Compound; Space group; System; Functional; Remark; Result; measured
WTi2VO8 (tungsten titanium vanadium oxide); No. 21; -; PBEsol; -; energy of formation -2.65 eV per atom; -
Ta4WC5 (tantalum tungsten carbide); No. 166; (0001)-plane biaxial strain: -1.5%; PBE; -; volume 10.9 Å³ per atom; -
intermetallic EuGaAl3; No. 119; ε_biax = +2% in the (001) plane, all other strains zero; PBEsol; -; net moment 1.38 μB per atom; -
SeMoO6; P4/mmm; -; LDA; -; energy of formation -1.05 eV per atom; -
IrS2 (iridium sulfide); No. 58; -; revPBE; -; energy of formation -0.26 eV per atom; IrS2 (Pnma): formation enthalpy -138 kJ/mol
hexagonal YPdAl; P-62m; -; WC; -; density of states within about 0.2 eV of the Fermi level 0.684 states/eV per atom; -
ordered GaP0.5Sb0.5; No. 156; -; SevenNet-0 (machine-learned potential); -; volume 24.9 Å³ per atom; -
ordered Ti0.25Hf0.75O2; No. 65; -; PBEsol; -; "lowest optical phonon at the zone centre (negative if imaginary) 80.18 cm⁻¹; mean electronic relative permittivity 5.416"; -
ZrZn4Sb2As2; No. 123; -; PBE; -; volume 22.9 Å³ per atom; -
chalcopyrite MgSiN2; No. 122; under uniaxial strain of -0.8% in the [001] direction; PBEsol; -; "energy relative to the unstrained cell 0.152 meV/atom; uniaxial stress, positive in tension -0.574 GPa"; -
ordered Ge1.5Si1.5N4; No. 174; (0001)-plane biaxial strain: -1.5%; HSE06@PBE; -; calculated smallest direct gap 4.840 eV; -
Sr7CaSn8O24 (strontium calcium tin oxide); No. 221; -; PBE; doubtful; hole mass (harmonic mean over directions) 1.038 m_e; -
Li2SnF6 (lithium tin fluoride); No. 162; under uniaxial strain of -0.5% in the [11-20] direction; PBE; -; mean electron mass 0.81 electron masses; -
HfWO5; Pmc21; on the lattice of TiWO5; PBEsol; doubtful; hole mass (harmonic mean over directions) 4.209 m_e; -
ThCd2; P6/mmm; -; PBEsol; -; energy of formation -0.20 eV per atom; -
Sc2SnHfO6 (scandium tin hafnium oxide); No. 148; at 3 GPa; PBE; -; mean electron mass 0.94 electron masses; -